| Crystal | Space group | Functional | Result |
|---|---|---|---|
| tetragonal La-Cu-Ga compound La2Cu3Ga5 | P-4m2, #115 | r²SCAN | minimum Cu–Ga interatomic distance 2.45 Å; distance between nearest gallium atoms 2.54 Å; minimum La–Ga interatomic distance 3.28 Å |
| rhombohedral Sc-Rh-Au-In compound Sc4Rh2AuIn | R-3m, #166 | r²SCAN | minimum Sc–Au interatomic distance 2.80 Å; minimum Sc–Rh interatomic distance 2.84 Å; minimum Sc–In interatomic distance 2.93 Å |
| monoclinic magnesium manganese selenide (Mg4MnSe5) | Cm, #8 | r2SCAN+rVV10 | minimum Mn–Se interatomic distance 2.53 Å; minimum Mg–Se interatomic distance 2.56 Å |
| trigonal rubidium yttrium molybdenum oxide (RbYMo2O8) | P-3m1, #164 | r²SCAN | minimum Mo–O interatomic distance 1.72 Å; minimum Y–O interatomic distance 2.24 Å; minimum Rb–O interatomic distance 3.03 Å |
| monoclinic Sc-Co-Bi compound Sc3CoBi | P2_1/m, #11 | r²SCAN | minimum Sc–Co interatomic distance 2.44 Å; minimum Sc–Bi interatomic distance 3.05 Å |
| monoclinic Bi3Te2Se2 | C2/m, #12 | r2SCAN+rVV10 | minimum Bi–Se interatomic distance 2.93 Å; minimum Bi–Te interatomic distance 3.03 Å |
| CsCl-type thallium(I) bromide | Pm-3m, #221 | r2SCAN+rVV10 | minimum Tl–Br interatomic distance 3.42 Å |
| monoclinic C8H10N8O4Zn2 | C2/c, #15 | r2SCAN+rVV10 | minimum N–H interatomic distance 1.01 Å; minimum C–H interatomic distance 1.08 Å; minimum C–O interatomic distance 1.25 Å; minimum C–N interatomic distance 1.31 Å; minimum Zn–O interatomic distance 1.96 Å |